Calculated properties

Ca2PdAuP2 (space group Amm2) / rev-vdW-DF2 (remark: doubtful) / density of states within about 0.4 eV of the Fermi level: 0.281 states/eV per atom